First-principles data

At the r2SCAN level, an Sb atom occupying an Ni site in amorphous Ni55W45 (arithmetic mean over sites) (remark: this method missed its lab check; a learned potential made the glass; only 2 sites gave a value; sites were chosen for an easy hop of the host's atom) shows a vacancy-assisted diffusion activation energy measured from the Ni self-diffusion value (difference of migration barriers, less the binding to the vacancy) of -0.59 eV.